{"compound": "a-SiO2 slab with 4.1 surface OH per nm²", "system": "reaction O-[C3H9Si]* + WF6 → O-WF5* + [C3H9Si]F at a full inhibitor layer of (dimethylamino)trimethylsilane (bound by SiMe3(NMe2) + H* → SiC3H9* + C2H7N; 2.8 per nm²), less one molecule per cell,, slab cell with a surface area of 1.45 nm²", "method": "rev-vdW-DF2//r2SCAN+rVV10", "remark": "not checked against measurements; one patch of a glass that a learned potential made; the slab has a lower form", "transition-state energy relative to the separated reactants [eV]": 1.72, "activation barrier from the adsorbed state [eV]": 2.03, "adsorbed-product state energy with respect to the isolated reactants [eV]": -0.50, "net reaction energy with reactants and products at infinite separation [eV]": -0.06}
{"compound": "InGaZnO4 (amorphous, low density, 5.24 g/cm³)", "system": "O atom (bonded to 1 Ga and 3 Zn; 3.03 Å from the defect) at an O vacancy (charge 0; the missing O was bonded to 1 In, 1 Ga and 1 Zn; nearest metals Ga at 1.5 Å, Zn at 1.7 Å, In at 2.3 Å, Zn at 3.0 Å and Zn at 3.2 Å)", "method": "DFT (r2SCAN)", "remark": "not checked against measurements; a learned potential made the glass; the structure isn't a minimum in HSE06; with the core hole its sign may differ", "O 1s binding energy shift in the initial-state approximation, relative to the O mean in the pristine film [eV]": 0.26, "ΔE_B(O 1s, initial state) with respect to the same site in the defect-free cell [eV]": -0.14}
{"compound": "amorphous TiO2 with 4.1 OH per nm²", "system": "reaction O-H* + Hf(NMe2)4 → O-Hf(NMe2)3* + HNMe2 (Hf(NMe2)4 = tetrakis(dimethylamido)hafnium) at a full inhibitor layer of ethanol (bound by EtOH + OH* → C2H5O* + H2O; 4.1 per nm²), less one molecule per cell,, 1.46 nm² cell, gas at 10 Pa", "method": "transition-state theory on optB88-vdW//r2SCAN+rVV10", "remark": "not checked against measurements; one patch of a glass that a learned potential made; with estimated vibrations", "base-10 logarithm of the per-site net rate in s⁻¹ at 150 °C, assuming no competing reactions": -2.2, "base-10 logarithm of the per-site net rate in s⁻¹ at 250 °C, assuming no competing reactions": -1.0, "base-10 logarithm of the per-site net rate in s⁻¹ at 350 °C, assuming no competing reactions": -1.8}
{"compound": "periclase (MgO)", "system": "N_O, ground-state configuration in each charge state", "method": "hybrid DFT (HSE06)", "remark": "not checked against measurements", "ΔE_f (q = -1, E_F = E_VBM) at a hydrostatic volume change ΔV/V_0 = -1.5% [meV]": 78, "ΔE_f (q = -1, E_F = E_VBM) at a hydrostatic volume change ΔV/V_0 = +1.5% [meV]": -77, "ΔE_f at -2% biaxial strain in the (001) plane, lowest-energy defect orientation, q = -1, E_F = E_VBM [meV]": 87, "ΔE_f at +2% biaxial strain in the (001) plane, lowest-energy defect orientation, q = -1, E_F = E_VBM [meV]": -172, "change in defect formation energy at -1% strain under uniaxial stress along [110] for charge state -1, most favorable orientation, Fermi level at the VBM [meV]": 1, "change in defect formation energy at +1% strain under uniaxial stress along [110] for charge state -1, most favorable orientation, Fermi level at the VBM [meV]": -79}
{"compound": "m-HfO2", "system": "Te_O, ground-state configuration in each charge state", "method": "DD-r2SCAN", "remark": "not checked against measurements", "(0/-1) thermodynamic transition level above the valence band edge [eV]": 5.92, "dε(0/-1)/dP, referenced to the VBM [meV/GPa]": 23, "pressure coefficient of the (0/-1) transition level relative to the conduction band, as depth below the CBM [meV/GPa]": -15}
{"compound": "plasma-free ALD of Ru on Ru(0001) with cyclopentadienyl(methyl)ruthenium dicarbonyl dosed first and HCOOH second", "system": "doses: 10 Pa for 2 s then 100 Pa for 10 s, with 5 s purges", "method": "a mean-field microkinetic model on optB88-vdW//rev-vdW-DF2 (worse than guessing on published processes)", "remark": "this model missed its lab check; the model has no sink for the precursor's carbon, so any that stays limits growth; self-limited growth; the cycles swing, perhaps falsely, and their mean is taken", "net growth per cycle (GPC) of Ru at 400 °C [atoms/nm²]": 1.6}
{"compound": "bare buckled-dimer Si(100), p(2×2) cell, following hydrogen adsorption to 3.4 × 10¹⁴ cm⁻²", "system": "removal of one surface atom as SiH2(g), A = 1.18 nm² per surface cell", "method": "rev-vdW-DF2//r2SCAN+rVV10", "remark": "not checked against measurements; an upper bound", "minimum removal energy over the sites sampled, any ligands coming from the surface [eV]": 5.88}
{"compound": "beta-Si3N4", "space_group": "No. 176", "system": "Si_N–O_i, charge -1, on the N site with 3 Si at 1.73 to 1.74 Å, atom: N with 3 Si at 1.68 to 1.81 Å, 2.5 Å from the defect", "method": "r2SCAN ΔSCF", "remark": "such values missed their lab check", "N 1s XPS chemical shift vs. the equivalent site in the defect-free crystal [eV]": -1.19, "ΔE_B(N 1s) relative to the perfect-crystal N site average [eV]": -1.09, "initial-state component of the nitrogen 1s XPS chemical shift, referenced to the same crystallographic site in the defect-free host [eV]": -1.06, "screening contribution to the N 1s binding-energy shift with respect to the corresponding site in the pristine crystal [eV]": -0.13}